DFT results

amorphous SiO2 surface bearing 4.1 OH groups per nm², reaction O-[C4H12NSi]* + Ru(EtCp)(dmpd) → O-Ru(EtCp)* + [C4H12NSi]dmpd (Ru(EtCp)(dmpd) = (2,4-dimethylpentadienyl)(ethylcyclopentadienyl)ruthenium) at a full inhibitor layer of bis(dimethylamino)dimethylsilane (bound by SiMe2(NMe2)2 + H* → SiC4H12N* + C2H7N; 2.1 per nm²), less one molecule per cell,, lateral cell area 1.45 nm², under 10 Pa of gas | transition-state theory on ωB97M-V//r2SCAN+rVV10 (remark: not checked against measurements; from a constrained structure, not a true saddle; one patch of a glass that a learned potential made; the final products' energy is unknown; the reference layer relaxed to a lower form; the slab has a lower form; with estimated vibrations) | log₁₀ of the net reaction rate per surface site (s⁻¹) at 150 °C, side reactions ignored -35.3 | log₁₀ of the net reaction rate per surface site (s⁻¹) at 250 °C, side reactions ignored -28.9 | log₁₀ of the net reaction rate per surface site (s⁻¹) at 350 °C, side reactions ignored -24.5
GaN:Ca,Si (4.17 and 4.17 cat%, respectively), layered hexagonal structure with the layers fixed flat, fully relaxed, single Ga44Ca2Si2N48 SQS | r2SCAN+rVV10 | effective CN of Ga 3.6 | mean bond distance of Ga to its bonded neighbours 1.948 angstrom | effective CN of Ca 4.6 | mean bond distance of Ca to its bonded neighbours 2.234 angstrom | effective CN of Si 4.4 | mean bond distance of Si to its bonded neighbours 1.853 angstrom
AlN(10-10) with coadsorbed NH2 and H, one on each first-layer Al and N atom, respectively, C atom (in C6H18HfN3; bonded to 3 H and N; one of 6 alike) of the adsorbed product of the step N-H* + Hf(NMe2)4 → N-Hf(NMe2)3* + HNMe2, coverage = 1.08/nm2 | HSE06 ΔSCF on r2SCAN+rVV10 geometries (remark: its lab check passed, but had no case like this; the product may have lower forms) | C 1s XPS binding energy referred to the vacuum level of the surface before adsorption and calibrated to a single measured peak 289.45 eV
Mg/Mo co-substituted wurtzite AlN with cation-site fractions of 6.25% Mg and 2.08% Mo, fully relaxed, single Al44Mg3MoN48 SQS, single domain | r2SCAN+rVV10 (remark: not checked against measurements) | piezoelectric coefficient e33 1.67 C/m² | piezoelectric coefficient e31 -0.61 C/m² | piezoelectric coefficient e15 -0.29 C/m² | e31,f -1.14 C/m²
gaseous SnF2I⁻, singlet, anion of: difluoroiodotin | ωB97X-D3(BJ) | harmonic frequency 1 of 6 (lowest to highest) 106 cm^-1 | harmonic frequency 2 of 6 (lowest to highest) 112 cm^-1 | harmonic frequency 3 of 6 (lowest to highest) 176 cm^-1 | harmonic frequency 4 of 6 (lowest to highest) 190 cm^-1 | harmonic frequency 5 of 6 (lowest to highest) 502 cm^-1 | harmonic frequency 6 of 6 (lowest to highest) 523 cm^-1
reaction SiH4* + Br* → SiH3* + HBr* on Si-terminated NbSi2(10-12) | RPBE//rev-vdW-DF2 (remark: the surface itself rearranges; a lower path, on which other bonds change too, may exist; only an estimate, as no saddle converged) | reaction barrier referenced to the separately adsorbed reactants 1.72 eV
ZrO2 (polar orthorhombic Pca2₁) doped with Mg on 3.12% of the cation sublattice and charge-balanced by vacancies on 1.56% of O sites, uniform cation-plane-crossing switching path through Pbcm (oxygen crosses), (001) film, ε_biax = -1%, one quasirandom Zr31MgO63 cell | r2SCAN+rVV10 (remark: not checked against measurements) | energy barrier to polarisation reversal, ΔE_b 123.6 meV per formula unit | energy of the polarization-reversed state with respect to the starting state, for a fixed dopant arrangement 0.0 meV per formula unit | P_sp (half the switching charge along c) 64.7 μC/cm2
hydroxylated monoclinic HfO2(-111) with terminal OH, bridging OH and H2O densities of 2.3, 2.3 and 2.3 nm⁻², respectively, etch step *Hf + *OH + HF(g) + NH3(g) → *Hf-F + H2O(g) + NH3(g) (HF turning OH into H2O, with NH3 as the proton's relay), simulation cell with a 1.31 nm² cross-section parallel to the surface | rev-vdW-DF2//r2SCAN+rVV10 (remark: not checked against measurements; a better way to the gas may need less; the product is barely a minimum) | total desorption energy of both gaseous products 1.63 eV
diamond-cubic Ge, N_Ge, Td-symmetric defect with net charge +1, using measured cell parameters | hybrid DFT (HSE06) | mean N–Ge distance over 4 neighbors of the defect N atom in a 64-site cell with one k-point 2.127 angstrom
MoF3 surface species on tetragonal MoSi2(110) with Mo and Si in the outermost layer | rev-vdW-DF2 (remark: this method missed its lab check on binding energies) | harmonic ΔG_ads at 200 °C, 10 Pa -2.62 eV | harmonic ΔG_ads at 300 °C, 10 Pa -2.34 eV | harmonic ΔG_ads at 400 °C, 10 Pa -2.07 eV
clean Co(0001), reaction [C5H14NSi]* + CoCp2 → C5H5* + [C5H14NSi]Co(C5H5)* (CoCp2 = bis(cyclopentadienyl)cobalt) at a full inhibitor layer of (dimethylamino)trimethylsilane (bound by SiMe3(NMe2) → SiC5H14N* + ½ H2; 2.0 per nm²), lateral cell area 1.47 nm², under 10 Pa of gas | transition-state theory on optB88-vdW//r2SCAN+rVV10 (remark: not checked against measurements; from a constrained structure, not a true saddle; its electronic state is in doubt; the final products' energy is unknown; with estimated vibrations) | log₁₀ of the net reaction rate per surface site (s⁻¹) at 150 °C, side reactions ignored -22.9 | log₁₀ of the net reaction rate per surface site (s⁻¹) at 250 °C, side reactions ignored -18.8 | log₁₀ of the net reaction rate per surface site (s⁻¹) at 350 °C, side reactions ignored -15.9
β-Ga2O3, v_O, charge +1, spin 1/2, on the O site with 3 Ga at a mean 1.91 Å, about Cs symmetry, nucleus: O with 3 Ga at 1.84 to 1.95 Å, 1.84 Å from the atom with the most spin, mean of 2 alike | r2SCAN on HSE06 geometries (remark: this charge is never the stable one; in a test radical the isotropic part was over 25% off the all-electron value) | isotropic part of the ¹⁷O hyperfine tensor -47.3 MHz | axial component of the ¹⁷O hyperfine tensor, (A∥ − A_iso)/2 -9.98 MHz
pseudomorphic Mo on clean TiN(100), 1 atomic layer | r2SCAN+rVV10 | surface work function 4.35 eV | shortest adlayer–N(substrate) interatomic distance, first adlayer 2.01 angstrom | mean Bader charge per first-layer atom 0.06 e | magnitude of the Hirshfeld spin population N↑ − N↓ per atom in the top layer 0.30 Bohr magnetons | d-band center (ε_d) of the topmost layer relative to E_F -0.11 eV
F on O's site in amorphous In-Zn oxide (In:Zn = 1:3), at an O site originally bonded to Zn at 1.99 Å, Zn at 2.02 Å, In at 2.13 Å, In at 2.30 Å | DD-PBE0 (remark: a learned potential made the glass; not checked against measurements; one site in one model) | reaction energy ΔE for V_O (charge 0) + ½F2 → filled site (charge +1) with E_F at the conduction band minimum (negative if favourable) -3.71 eV | reaction energy ΔE for V_O (charge +2) + ½F2 → filled site (charge +1) with E_F at the conduction band minimum (negative if favourable) -4.06 eV
amorphous In-Ga-Zn oxide (In:Ga:Zn = 3:1:2), O atom (bonded to 3 In and 1 Zn at 2.07 to 2.30 Å), defect-free, quenched sample 3 | HSE06 on r2SCAN geometries (remark: such values missed their lab check; a learned potential made the glass; the sign means little, as η is near 1) | C_Q(¹⁷O) -2.47 MHz
rocksalt MgO, (111) thin film commensurately strained to TiN, film space group R-3m | r2SCAN+rVV10 (remark: not checked against measurements; functionals give different space groups) | strain energy with respect to the stress-free structure 3.9 meV per formula unit | average in-plane stress (tensile positive) 3.7 GPa | imposed biaxial strain (positive values are tensile) 0.89 %
gas-phase dissociative electron attachment e⁻ + Mo(NtBu)2F2 → Mo(NtBu)F2 + NtBu⁻ | ωB97M-V//ωB97X-D3(BJ) (remark: not checked against measurements; the double hybrid and the other functionals disagree) | thermochemical onset at 0 K 4.06 eV
diamond cubic Si in Fd-3m, nearest-neighbor v_Si–Se_Si pair, charge +1, spin 1/2, about Cs symmetry, nucleus: Si with 4 Si at 2.36 Å, 3.81 Å from the atom with the most spin | r2SCAN on HSE06 geometries (remark: the isotropic part lacks core polarization) | isotropic ²⁹Si hyperfine parameter A_iso -27.5 MHz | anisotropic ²⁹Si hyperfine constant b (A∥ = a + 2b) -4.79 MHz
Al2O3-on-Al0.25Ga0.75N heterostructure with (0001) substrate orientation, Ga atom (bonded to 2 N at 2.00 to 2.01 Å and 1 Al at 2.77 Å; 2.3 Å from the defect's centre; 0.5 Å into the Al0.25Ga0.75N from the interface at the Ga face (0001) of Al0.25Ga0.75N) at an N vacancy (charge +1; 1.5 Å into the Al0.25Ga0.75N from the interface at the Ga face (0001) of Al0.25Ga0.75N) in a stack | r2SCAN ΔSCF on HSE06 geometries (remark: atoms' shifts narrowly missed their lab check; one small model of the interface; the glass has partly ordered; includes a wider rearrangement of the stack; atoms move off their sites) | Ga 2p core-level shift relative to the mean binding energy inside defect-free Al0.25Ga0.75N 0.15 eV
monoclinic ZrO2 in P21/c, interstitial H, net spin 1 μB at charge 0 and 0 μB at charge -1, in a metastable form at charge 0 | DD-r2SCAN (remark: one charge is never the lowest (negative U); the host also self-traps holes; such barriers missed their lab check, and real ones can be far lower) | classical activation energy for hole capture at charge -1, from the CC diagram 0.53 eV | Marcus hole-capture barrier, q = -1 0.19 eV
the reaction SiFI* → SiF* + I* on Si-terminated MnP-type RhSi(011) (axes b < a < c) | optB88-vdW//rev-vdW-DF2 (remark: the same calculation in rev-vdW-DF2 missed its lab check) | forward barrier E_a,fwd, referenced to the adsorbed reactant 0.38 eV
initially clean amorphous InGaZnO4 with 0.9 O atoms per nm² each replaced by 2 Cl, reaction O(surface) + 2 HCl(g) → 2 Cl(surface) + H2O(g), simulation cell with a 1.16 nm² cross-section parallel to the surface | RPBE//r2SCAN+rVV10 (remark: not checked against measurements; one patch of a glass that a learned potential made) | integral reaction energy at this coverage, averaged from zero coverage -2.26 eV
cation-terminated In0.5Ga0.5As(001)/Al2O3 heterostructure, O atom (bonded to 3 Al at 1.77 to 2.12 Å; 2.8 Å from the defect's centre; 2.7 Å into the amorphous Al2O3 from the interface) at an O vacancy (charge 0; 3.3 Å into the amorphous Al2O3 from the interface) in a stack | HSE06 ΔSCF (remark: atoms' shifts narrowly missed their lab check; one small model of the interface; the alloy is an ordered stand-in) | XPS binding-energy shift of O 1s from the same atom's defect-free value 0.48 eV
acac_ad + CH3OH_ad → Hacac_ad + CH3O_ad on the (10-11) surface of Ru, Hacac: acetylacetone (enol), acac: acetylacetonate | harmonic transition-state theory on optB88-vdW//rev-vdW-DF2 (remark: the same calculation in rev-vdW-DF2 missed its lab check on barriers) | log₁₀(k_1/s⁻¹), forward step, per site with θ = 1 for each adsorbed reactant, T = 200 °C 8.8 | log₁₀(k_1/s⁻¹), forward step, per site with θ = 1 for each adsorbed reactant, T = 300 °C 9.4 | log₁₀(k_1/s⁻¹), forward step, per site with θ = 1 for each adsorbed reactant, T = 400 °C 9.8 | log₁₀(k_−1/s⁻¹), reverse step, per site with θ = 1 for each reacting adsorbate, T = 300 °C 9.1
reaction PdI(g) + e⁻ → Pd⁺(g) + I⁻(g) + e⁻ | PBE0-D3(BJ)//ωB97X-D3(BJ) (remark: not checked against measurements) | thermochemical onset at 0 K 7.51 eV
bare C54 TiSi2(001) surface, reaction Ru(cymene)(chd) → Ru(cymene)* + chd* (with further changes of bonds; Ru(cymene)(chd) = (1,3-cyclohexadiene)(p-cymene)ruthenium), lateral cell area 1.57 nm², under 10 Pa of gas | transition-state theory on r2SCAN+rVV10 (remark: this method missed its lab check on sticking probabilities; a higher saddle may lie on the way; the adsorbed molecule has a nearly broken bond; the slab has a lower form; with estimated vibrations) | log10 of the first-order pre-exponential factor for reaction of the adsorbed species in s⁻¹ at 250 °C 13.1 | log10[k(250 °C)/s⁻¹] for the adsorbed precursor state reacting 6.5
hydrogen interstitial near the heterointerface of an amorphous Al2O3 film on amorphous SiO2, depth of 5.1 Å in amorphous SiO2 from interface 1, 1 O neighbor(s) in charge state +1, 1 Si neighbor(s) in charge state -1 | TASK (remark: one site in one model; shallow levels aren't counted; its depth differs with its charge) | stable charge state at the a-Al2O3 VBM 1 e | thermodynamically stable charge state for E_F at the a-Al2O3 CBM -1 e
PbS in Fm-3m, mode I cleavage on (110), 5.98 Å × 8.45 Å simulation cell, separated along a stepped cut | DFT (r2SCAN) (remark: not checked against measurements; may depend on the slab's thickness) | relaxed work of separation W_sep for the lowest-energy structure found with r2SCAN (both surfaces combined) 0.644 J m-2
CaRhSn2 in Cmcm, at the r2SCAN equilibrium geometry, lattice constants ordered a < c < b | hybrid DFT (HSE06) | ρλ along the a axis at constant λ 15.6 ×10⁻¹⁶ Ω m² | resistivity–mean free path product for transport along b, constant-λ approximation 24.5 ×10⁻¹⁶ Ω m² | product of bulk resistivity and electron mean free path for current along c, with constant mean free path 19.7 ×10⁻¹⁶ Ω m² | ρ·λ (constant-MFP model, with ρ taken as 3/Tr σ) 19.2 ×10⁻¹⁶ Ω m²
bilayer of H-WSTe (S-W-Te from the bottom) on MoSe2 with its upper layer shifted 7/12 of the cell's long diagonal from AbA AbA stacking, sites lettered from the bottom, anions in capitals, strained to a common lattice, AbA BcB is at 1/3 | r2SCAN+rVV10 (remark: not checked against measurements) | ΔE_tot w.r.t. AbA BcB stacking 13.25 meV per unit cell | interlayer distance between facing atomic planes 3.213 angstrom | Δφ (electrostatic potential in vacuum, above minus below) 1475.3 mV
MoO(OH)Br2(a) → MoOBr2(a) + OH(a) on the molybdenum (110) surface | RPBE//rev-vdW-DF2 (remark: this method puts whole depositions too far uphill) | ΔE of reaction with adsorbates at infinite separation -0.07 eV
solid Hf(C16H34N2O2)(OiPr)2 (C16H34N2O2 has SMILES CN(CCN(C)CC([O-])C(C)(C)C)CC([O-])C(C)(C)C), hypothetical molecular crystal built by substitution into the Ti analogue's structure, P-1, 2 f.u. per primitive cell | r2SCAN+rVV10//rev-vdW-DF2 (remark: the same calculation in rev-vdW-DF2 missed its lab check on differences between like compounds) | energy of sublimation in the static-lattice approximation 146.1 kJ/mol | ΔH_sub(298 K) estimated as ΔE_static − 2RT 141.2 kJ/mol